Calculated properties

Within HSE06, a-In-Ga-Zn-O (In:Ga:Zn = 2:1:2) containing an O_i defect (at a site where it rests at charge 0 as a peroxide ion, with O bonded to Zn at 1.99 Å, Zn at 2.05 Å, and O bonded to Ga at 2.10 Å, In at 2.24 Å, Zn at 2.25 Å) (remark: a learned potential made the glass; not checked against measurements, and a related check on crystals missed; one site in one model) is found to have an E(0/2-) - E_VBM of 1.39 eV.

Within HISS, an N vacancy near the Si2N2O-on-Si(001) interface after F addition to the defect (0.2 angstroms inside the silicon from interface 1) (remark: one site in one model; the same calculation in HSE06 missed its lab check) is found to have a thermodynamic transition level ε(+2/0) relative to the Si valence band maximum of 0.21 eV.

The added Ni atom (originally bonded to 3 Ni) carrying 2 Cl and 1 py (py = pyridine) on (111) surface of nickel with one adatom (1.30 nm^2 surface supercell) was studied in r2SCAN+rVV10 (remark: a state may be metastable), where its Bader net atomic charge (NAC) of Ni equals 0.72 e, its total Bader charge of the ligands equals -1.75 e, its Ni atom outward displacement equals 0.33 Å, its shortest Ni–surface bond length equals 2.40 Å and its remaining back-bond count of the Ni atom to the surface equals 2.

An ordered monolayer of the alkyne C8H6 (R-C≡CH → RCC* + ½ H2, R = phenyl) on clean Ta(110) (2-molecule cell, 4.35 molecules/nm²) was studied in optB88-vdW on rev-vdW-DF2 geometries (remark: this kind of calculation missed its lab check; such changes were mostly too negative; noisy by about 0.05 eV), where its work function change upon coating equals -0.75 eV.

the aqueous cleavage of the Si-Si bond of SiH2(SiH3)-SiH3 (a cluster model of silicon) by F⁻ (6 further explicit waters, etchant at 1 mol/L, an alternative to the lowest path found, associative path) was studied in r2SCAN-D4/SMD//B3LYP-D4 (remark: this method missed its lab check; rough, as a constrained structure stands in for a saddle), where its largest free energy barrier at 25 °C measured from the reactants or any preceding minimum equals 102.1 kJ/mol.

The reaction BCl3 → BCl2* + Cl* (dissociative adsorption) on bare β-Si3N4(0001) (slab area 1.50 nm² per cell) was studied in rev-vdW-DF2//r2SCAN+rVV10 (remark: not checked against measurements), where its ΔE_ads of the pre-reaction complex (negative when bound) equals -1.68 eV and its relative energy of the product (non-interacting reactants taken as zero) equals -4.11 eV.

The S-Fe pair (S_N–Fe_Ga) in wurtzite GaN (charge +1, spin 5/2, about C3v symmetry, nucleus: Ga with 3 N at 1.91 Å and 1 S at 2.26 Å, 3.75 Å from the atom with the most spin, mean of 3 alike) was studied in HSE06 (remark: the isotropic part lacks core polarization), where its ⁶⁹Ga isotropic hyperfine coupling equals -2.16 MHz and its axial hyperfine coupling constant b of ⁶⁹Ga (with A∥ = a + 2b) equals 0.61 MHz.

Within harmonic transition-state theory on RPBE//rev-vdW-DF2, the reaction SiHCl3* → SiCl3* + H* on Si-terminated MnP-type RhSi(011) (axes b < a < c) precovered with 10.1 F per nm² (1.58 nm² cell) (remark: the surface itself rearranges; the layer rearranges into a lower form than its reference; the layer has a lower arrangement that the search missed; counts from the reactant's rearranged layer; the top may be too high, as its layer is in a higher form than the reactant's; may include a further rebuilding of the surface; may be too fast, as any rise to the separated fragments isn't counted; the reactant is unbound in this method, so this means little) is found to have a log10(k1/s⁻¹), forward step, T = 200 °C of 0.1, a log10(k1/s⁻¹), forward step, T = 300 °C of 2.1 and a log10(k1/s⁻¹), forward step, T = 400 °C of 3.6.

a missing oxygen atom with 2 added fluorine atoms near the monolayer-WS2/amorphous-HfO2 interface (in the amorphous HfO2, 1.1 Å away from interface 1) was studied in HISS (remark: one site in one model; the defect moves or rebonds away from this site; a lower structure may be missing; not checked against measurements), where its passivation reaction energy (exothermic negative), exchanging atoms with F2 gas molecules, Fermi level at mid-gap of monolayer WS2 equals -7.10 eV and its passivation reaction energy (negative if exothermic) from 2 HF, releasing H2 (Fermi level at mid-gap of monolayer WS2) equals -1.02 eV.

Within HSE06, the H-O pair (H_i–O_P) in zinc-blende InP [#216] (charge +1, spin 1/2, about C3v symmetry, nucleus: P with 4 In at 2.55 to 2.59 Å, 4.11 Å from the atom with the most spin, mean of 6 alike) (remark: this charge is never the stable one) is found to have a net spin within the atom's Voronoi cell of 0.009 electrons and a spin-up minus spin-down p occupation in the atom's PAW sphere of 0.004 electrons.

Within HSE06 ΔSCF on r2SCAN+rVV10 geometries, a C atom (bonded to 2 H and 2 C) of intact adsorbed (3-aminopropyl)triethoxysilane on dried a-SiO2 slab with a free OH coverage of 1.4 nm⁻² and strained Si exposed at the surface (0.69 nm⁻² coverage) (remark: its lab check passed, but had no case like this; one small patch, and a learned potential made the glass; the surface is metastable, as it has a lower form) is found to have a BE(C 1s) relative to E_vac of the surface prior to adsorption (single-line experimental calibration) of 291.09 eV.

The band of the Si-H stretch of SiH2 bonded to C and Ge (2 modes per cell) at the reacting site after the step SiH3CH3(g) → SiH2CH3* + H* (at the two atoms of one dimer (bare Ge and bare Ge)) on adsorbate-free Ge(001)-(2x1) (supercell cross-section 2.6 nm²) was studied in PBEsol (remark: not checked against measurements; the product may have lower forms; rough, from few k-points), where its absolute IR intensity A per cell (E ∥ surface, both directions summed) equals 210 km/mol.

As substituting for Ga in zinc-blende GaP [#216] (spin-polarized, total moment 1 μB at charge state +1 and 0 μB at charge state 0) was studied in r2SCAN (remark: this method missed its lab check), where its E(+/0) - E_VBM equals 0.86 eV and its E_CBM - E(+/0) equals 0.99 eV.

Within r2SCAN with a full core hole, an O atom (neighbours Ga at 1.82 Å (which has 4 O), Zn at 1.91 Å (4 O), In at 2.13 Å (6 O)) in amorphous InGaZnO_x (In/Ga/Zn molar ratio 3/1/2) (non-defective cell, melt-quench realization 7, spectrum broadened by 1 eV, photon energies calibrated using the experimental ZnO peak) (remark: such values missed their lab check; a learned potential made the glass) is found to have an O K-edge onset energy (σ = 0.25 Mb) of 532.18 eV, a center of mass of the O K-edge XAS spectrum between 528 and 548 eV of 538.42 eV, a X-ray absorption peak energy Ep (O K edge, 1st of 2 peaks) of 534.5 eV and an O K-edge photoabsorption peak location (no. 2 of 2) of 536.8 eV.

the reaction Mo(CH2CHCH2)Cp(CO)2* → MoCp(CO)2* + CH2CHCH2* on Mo(110) precovered with 11.4 O per nm² (cell cross-section 1.75 nm^2) was studied in harmonic transition-state theory on rev-vdW-DF2 (remark: this method missed its lab check on clean surfaces' barriers; the layer rearranges into a higher form than its reference, and a lower one may exist; the layer has a lower arrangement that the search missed; may be too fast, as any rise to the separated fragments isn't counted), where its log10(k1/s⁻¹), forward step, T = 200 °C equals 8.2, its log10(k1/s⁻¹), forward step, T = 300 °C equals 8.9 and its log10(k1/s⁻¹), forward step, T = 400 °C equals 9.4.

A surface Ga atom (bonded to 3 O, and to N of the adsorbate; 0.3 Å below the adsorbate-free surface's top heavy atom) beside reacted SiH(NMe2)3 (split into C4H12N2Si (on Ga and O), H (on Ga) and C2H6N (on Ga)) on bare β-Ga2O3(010) (coverage 0.73 per nm²) was studied in r2SCAN ΔSCF on r2SCAN+rVV10 geometries (remark: its lab check passed, but had no case like this; the surface is metastable, as it has a lower form; other products may be lower), where its ΔBE(Ga 2p3/2) vs. the substrate peak equals 0.11 eV, its Ga 2p3/2 core-level shift excluding final-state screening, relative to the same line of the substrate equals 0.29 eV and its ΔBE_final(Ga 2p3/2) vs. substrate peak equals -0.18 eV.

a wurtzite GaN(0001) film sandwiched between two V(110) electrodes under short-circuit boundary conditions (d = 8 cation planes, bcc V strained onto the film lattice, single-domain state) was studied in r2SCAN+rVV10 (remark: this method missed its lab check; an interface reacted; a band edge is near the Fermi level in r2SCAN+rVV10, so carriers may spill into the film; includes any change in the interface's bonding), where its ferroelectric modulation of the electron barrier height (polarisation away from minus towards the electrode) equals -1.18 eV and its effective screening length λ equals -0.037 Å.

the gas-phase protolysis W((CH3)3CN)2(N(CH3)2)2 + N2H4 → W((CH3)3CN)2(N(CH3)2)(NH2NH) + HN(CH3)2 was studied in PBE0-D3(BJ)//ωB97X-D3(BJ) (remark: the same calculation in ωB97M-V missed its lab check on transition metals' reaction enthalpies), where its ΔH of reaction at 298 K equals 3.5 kJ/mol.

RuCp2 adsorbed on hydroxylated tetragonal SrTiO3(001), SrO-ended, with 3.3 OH that bridge two Sr and 3.3 lattice OH per nm² (intact molecule, surface coverage 0.83 nm^-2) was studied in r2SCAN+rVV10 in VASP (remark: not checked against measurements; the real surface's reconstruction is left out; the surface is metastable, as it has a lower form), where its ΔE_ads (negative means binding) equals -0.82 eV.

Within HSE06, an O vacancy near the interface in HfO2/SiO2/Si(110) (0.1 Å into the amorphous HfO2 from interface 2, the first interface of SiO2 with HfO2, at a site bonded to 2 Hf + 1 Si) (remark: one site in one model) is found to have a spin-only total magnetic moment of the supercell, charge state +1 of 1 μ_B, a shortest interatomic distance across the vacant site, Si-Hf, for charge state q = +1 of 3.39 Å and a peak single-atom spin from Hirshfeld population analysis, on Si, in the +1 charge state of 0.60 μ_B.

Within r2SCAN+rVV10, a top Sn atom (originally bonded to 5 O) carrying 4 tfac (the surface has 4 H on its O atoms; tfac = trifluoroacetylacetonate) on clean rutile SnO2(110) surface (1.29 nm^2 surface supercell) (remark: a state may be metastable; crowded by its periodic images; sensitive to the slab's thickness) is found to have a Bader net atomic charge (NAC) of Sn of 2.67 e, a total Bader charge of the ligands of -2.92 e, a Sn atom outward displacement of 2.77 Å, a shortest Sn–surface bond length of 2.03 Å and a remaining back-bond count of the Sn atom to the surface of 2.

Within HSE06 + one-dimensional multiphonon theory, an interstitial W atom in m-HfO2 (spin-polarized, total moment 1 μB at charge state -1 and 0 μB at charge state -2) (remark: the carrier changes its orbital on the way; such values missed their lab check badly, and real capture can be far faster) is found to have a σn (direct multiphonon, 300 K, q = -1) of 2.9e-17 cm², a σn (direct multiphonon, 150 K, q = -1) of 2.9e-18 cm², a σn (direct multiphonon, 450 K, q = -1) of 8.2e-17 cm², a nonradiative electron capture coefficient at 300 K, direct multiphonon emission, for a center initially in charge state -1 of 2.7e-10 cm³/s and a thermal activation energy of σn near 300 K, electron capture at q = -1 of 0.07 eV.

Within TASK on r2SCAN geometries, crystalline BP (F-43m) containing 6.25 C_P impurities per hundred P sites (2.7×10²¹ cm⁻³) (periodically doped with neutral impurities, r2SCAN cell parameters from before doping, excluding SOC) (remark: the same calculation in HSE06 missed its lab check) is found to have a calculated change in Eg on adding as many holes to the undoped host in jellium of 0.040 eV, an optical mass m_opt with the acceptors replaced by host atoms and jellium at the same hole count of 0.404 m₀ and an unscreened plasma energy of the undoped host at the same hole concentration with a jellium background of 3.02 eV.

A C atom (bonded to O and 3 C; one of 4 alike) of intact adsorbed Hf(OtBu)4 on (0001) face of ruthenium with 25% of its hcp hollows filled by oxygen in a 2×2 superstructure (0.57 nm⁻² coverage) was studied in r2SCAN+rVV10 (remark: a bond of the surface opens), where its length of the C–O bond equals 1.42 Å, its carbon–carbon bond length equals 1.53 Å and its perpendicular height above the outermost heavy atom of the adsorbate-free substrate equals 3.1 Å.